{"formula": "NH2* on C2H5-precovered Ru(0001), 3.9 C2H5 nm⁻²", "case": "1.02 nm² surface supercell", "xc": "rev-vdW-DF2", "adsorbate net charge from Bader charge analysis [e]": -0.35, "ΔΦ (after minus before adsorption) [eV]": -0.23, "wavenumber of the stiffest harmonic adsorbate mode [cm⁻¹]": 3380}